DFT results

| crystal | symmetry | system | method | remark | result |
|---|---|---|---|---|---|
| MoPt5 | Cm | +3% biaxial strain in the (001) plane | DFT-LDA | - | cell parameter a 10.57 Å; unit cell dimension b 2.835 Å; c-axis length 6.267 Å; volumetric mass density 19.70 g cm⁻³; mean nearest-neighbour (NN) spacing 2.668 Å; shortest Mo–X distance (X in the first shell) 2.616 Å |
| NbPt3S6Se2 | #10 | pressurized to 4 GPa | PBE+D3(BJ) | doubtful | average DOS within approximately ±0.4 eV of the Fermi level 0.370 states/eV per atom |